DFT results

Compound; Symmetry; System; Functional; Remark; Result
RbMo₃Te₃; P6₃/m; barium incorporated on the rubidium sublattice (BaRb), site fraction 1/4; GGA-PBEsol; doubtful; net spin moment of the cell 0.900 μB
Mn₂SSe; R3̄m; iodine incorporated on the selenium sublattice (ISe), site fraction 1/7; GGA-PBEsol; doubtful; "net spin moment of the cell 0.000 μB; largest spin moment on one atom 3.897 μB"
cubic Cs₃AlF₆; Fm3̄m; neutral cesium vacancy (VCs) (6-fold site), periodic cell with 40 atoms; GGA-PBEsol; -; "net spin moment of the cell 1 μB; largest spin moment on one atom 0.099 μB"
KRbH2; P4/mmm; O substituting for H, 25% O; LDA; doubtful: the moment doesn't fit the electron count, so bands are partly filled on this k-mesh; "net spin moment of the cell 0.744 μB; largest spin moment on one atom 0.449 μB"
Al₂SeS; -; cadmium incorporated on the aluminum sublattice (CdAl) (next to 1 Al and 3 S) in a sheet, 12.5% Cd doping; LDA; doubtful; "net spin moment of the cell 0.125 μB; largest spin moment on one atom 0.034 μB"
K₅CuSb₂; R3̄m; germanium incorporated on the antimony sublattice (GeSb), +1.2% biaxial strain in the (0001) plane (indexed on the ordered cell), 1 in 8; GGA-PBEsol; -; "net spin moment of the cell 1 μB; largest spin moment on one atom 0.111 μB"
Al₂H₃P₃O₉; P6₃/m; fluorine incorporated on the oxygen sublattice (FO) (2-fold site), site fraction 1/18; r²SCAN; -; "net spin moment of the cell 1 μB; largest spin moment on one atom 0.108 μB"
NiPS₃; C2/m; neutral sulfur on the phosphorus site (SP), periodic cell with 30 atoms; PBE+D3(BJ); doubtful; "net spin moment of the cell 0.165 μB; largest spin moment on one atom 1.019 μB"
pyrargyrite Ag₃SbS₃; R3c; titanium incorporated on the antimony sublattice (TiSb), site fraction 1/4; vdW-DF-cx; -; "net spin moment of the cell 1 μB; largest spin moment on one atom 0.773 μB"
KLaTi2O6; P4/mmm; Hf substituting for La, 1 in 4; WC; doubtful; "net spin moment of the cell 0.256 μB; largest spin moment on one atom 0.029 μB"
Hf₃TiS₈; P2/m; neutral sulfur vacancy (VS) (site 1 of 3), periodic cell with 24 atoms; vdW-DF2; -; "net spin moment of the cell 1.998 μB; largest spin moment on one atom 0.661 μB"
MgZnSi₂O₆; R3; vanadium incorporated on the silicon sublattice (site 1 of 2), 25% V doping; PBEsol+U; -; "net spin moment of the cell 1 μB; largest spin moment on one atom 0.804 μB"
rutile MnF₂; -; iron incorporated on the manganese sublattice (FeMn), site fraction 1/8; r²SCAN; -; "net spin moment of the cell 1 μB; largest spin moment on one atom 4.603 μB"
HfTiO4; P21/m; neutral H interstitial, 24-atom cell; GGA-PBEsol; -; "net spin moment of the cell 1 μB; largest spin moment on one atom 0.338 μB"
Mg₂H₂O₃; P3̄m1; phosphorus incorporated on the oxygen sublattice (PO) (6-fold site), site fraction 1/12; rev-vdW-DF2; doubtful; "net spin moment of the cell 0.001 μB; largest spin moment on one atom 0.000 μB"
S; P3₁21; antimony substitutional (SbS), site fraction 1/27; AM05; -; "net spin moment of the cell 1 μB; largest spin moment on one atom 0.723 μB"
Mo₂SSe₂Te; P3m1; bromine incorporated on the sulfur sublattice (BrS), site fraction 1/4; PBE+D3(BJ); doubtful; "net spin moment of the cell 0.251 μB; largest spin moment on one atom 0.064 μB"
CoC₂N₂S₂; C2/m; neutral sulfur vacancy (VS), periodic cell with 28 atoms; rVV10; -; "net spin moment of the cell 4 μB; largest spin moment on one atom 0.804 μB"
Hf₃Si₃N₈; R3; neutral nitrogen vacancy (VN) (next to 2 Si), periodic cell with 28 atoms; r²SCAN; -; "net spin moment of the cell 1 μB; largest spin moment on one atom 0.112 μB"
rhombohedral In₂O₃; -; nitrogen incorporated on the oxygen sublattice (NO), 16.7% N doping; GGA-PBEsol; -; "net spin moment of the cell 1 μB; largest spin moment on one atom 0.511 μB"
K₂PtC₂; P3̄m1; boron incorporated on the carbon sublattice (BC), 8.33% B doping; GGA-PBEsol; doubtful; "net spin moment of the cell 1 μB; largest spin moment on one atom 0.259 μB"
Ga₃AlO₆; Cm; neutral aluminum vacancy (VAl), periodic cell with 40 atoms; r²SCAN; -; "net spin moment of the cell 3 μB; largest spin moment on one atom 0.590 μB"
zinc blende AlP; F4̄3m; neutral phosphorus vacancy (VP), periodic cell with 54 atoms; GGA-PBE; doubtful; net spin moment of the cell 0.924 μB
ZnAl6SiN8; Pm; neutral Al interstitial, 32-atom cell; GGA-PBE; doubtful; "net spin moment of the cell 0.191 μB; largest spin moment on one atom 0.007 μB"